Simulation summary

(101) Ni₅CuAl₄ surface (P4/mmm, tetragonal), 11.3 Å film | HSE06 | density of states within about 0.2 eV of the Fermi level 0.348 states/eV per atom
(100) Ir₇Rh₃ surface (C2/m, monoclinic), 13.5 Å film | LDA | density of states within about 0.2 eV of the Fermi level 1.240 states/eV per atom
FeTi2Si2 (P4/mbm) | HSE06 | density of states within about 0.2 eV of the Fermi level 0.278 states/eV per atom | spin polarisation near the Fermi level -11.21 % | largest spin moment on one atom 2.868 μB
(11-20) SrPdSb surface (P-6m2, hexagonal), 6.8 Å film | HISS+SOC | density of states within about 0.2 eV of the Fermi level 0.659 states/eV per atom
CaZn (R-3m), (11-20) surface, 8.7 Å film | HSEsol | density of states within about 0.2 eV of the Fermi level 0.728 states/eV per atom
Y₂Rh₂Au (P4/mbm, tetragonal) | r2SCAN | density of states within about 0.2 eV of the Fermi level 0.545 states/eV per atom
Sc5Bi4Se (I4/mmm), (001) surface, 14.6 Å film | optPBE-vdW | density of states within about 0.2 eV of the Fermi level 0.315 states/eV per atom
Mg₂Ir₃Sb, film, in (10-10) orientation,, about 8 Å thick (on the ordered crystal's own axes) | HSE06 | density of states within about 0.2 eV of the Fermi level 0.463 states/eV per atom